Simulation summary

Task: estimate the PBE+D4+U result for B3 zinc monoxide ([001]–[110] shear strain: +1.8%).
Answer: directionally averaged hole effective mass (harmonic mean) 0.565 m_e, E(ε) − E(0) 0.843 meV per atom and tangential stress 1.354 GPa
As measured, unstrained ZnO (wurtzite, P63mc) has a hole mass of 0.59 m_e.

Task: estimate the PBE result for ordered YIn0.5Ga0.5O3 in P-6m2, no. 187 ([11-20]–[0001] shear strain: +2.4%).
Answer: directionally averaged hole effective mass (harmonic mean) 1.229 m_e, E(ε) − E(0) 1.893 meV per atom and tangential stress 1.855 GPa

Q: What does r²SCAN+rVV10 give for Sc2Ge2Te5 in P-3m1, no. 164 (-3% biaxial (0001) strain at constant perpendicular cell length)?
A: The directionally averaged hole effective mass (harmonic mean) is 0.340 m_e, the E(ε) − E(0) is 18.10 meV per atom and the mean in-plane stress σ∥ (positive = tensile) is -3.629 GPa.

Task: estimate the PBE result for wurtzite ZnSe in P63mc.
Answer: directionally averaged hole effective mass (harmonic mean) 0.268 m_e
In the lab, ZnSe (zincblende, F-43m) shows a hole mass of 0.6 m_e (300 K).

Task: estimate the PBE+D3(BJ) result for YSb3Te6 in Cm, no. 8 (lattice parameters set to BiSb3Te6 values) (remark: doubtful: the gap is so narrow that the bands may be inverted).
Answer: directionally averaged hole effective mass (harmonic mean) 0.175 m_e

Q: What does r²SCAN+rVV10 give for H2SeO4 in P2_12_12_1, no. 19 (+0.5% uniaxial deformation along [010]) (remark: doubtful)?
A: The directionally averaged hole effective mass (harmonic mean) is 4.406 m_e.

Q: What does PBE give for SrFe2HfO6 in R3, no. 146?
A: The directionally averaged hole effective mass (harmonic mean) is 3.082 m_e and the largest atomic spin magnetic moment is 3.730 Bohr magnetons.

Q: What does PBEsol give for MgS in P63mc (-1.5% biaxial strain in the (11-20) plane)?
A: The directionally averaged hole effective mass (harmonic mean) is 0.681 m_e, the E(ε) − E(0) is 2.318 meV per atom and the mean in-plane stress σ∥ (positive = tensile) is -1.060 GPa.

Q: What does LDA give for ordered Ga0.5Al0.5As in Cm, no. 8 (ε = +1.6% along [100], all other strain components zero)?
A: The directionally averaged hole effective mass (harmonic mean) is 0.128 m_e.

Q: What does PBEsol give for GeSiO4 in Pmn21?
A: The directionally averaged hole effective mass (harmonic mean) is 1.264 m_e.

Task: estimate the PBEsol result for Mg2TiSiO6 in R3, no. 146 (+2.4% uniaxial deformation along [11-20]) (remark: doubtful).
Answer: directionally averaged hole effective mass (harmonic mean) 2.886 m_e

Task: estimate the PBE result for Y4CdAs4S in R3m, no. 160 (ε = +2% along [0001], all other strain components zero).
Answer: directionally averaged hole effective mass (harmonic mean) 1.742 m_e, E(ε) − E(0) 2.671 meV per atom and uniaxial stress (tension positive) 1.396 GPa

Q: What does PBE+D3(BJ) give for ordered Mg0.5Zn0.5Cl2 in C2/m, no. 12 (remark: doubtful)?
A: The directionally averaged hole effective mass (harmonic mean) is 1.356 m_e.

Q: What does PBEsol give for AlBiFe2O6 in R3, no. 146 (+0.75% uniaxial deformation along [0001])?
A: The directionally averaged hole effective mass (harmonic mean) is 1.723 m_e, the largest atomic spin magnetic moment is 3.646 Bohr magnetons, the E(ε) − E(0) is 0.229 meV per atom and the uniaxial stress (tension positive) is 1.108 GPa.

Task: estimate the r2SCAN result for ScPb2NbO6 in Amm2, no. 38 ((001) in-plane biaxial strain of -0.5%).
Answer: directionally averaged hole effective mass (harmonic mean) 0.613 m_e, E(ε) − E(0) 0.679 meV per atom and mean in-plane stress σ∥ (positive = tensile) -1.307 GPa

Q: What does AM05 give for Pb3SnTe4 in P4/mmm, no. 123 ((001) in-plane biaxial strain of -1.2%)?
A: The directionally averaged hole effective mass (harmonic mean) is 0.059 m_e, the E(ε) − E(0) is 4.049 meV per atom and the mean in-plane stress σ∥ (positive = tensile) is -1.692 GPa.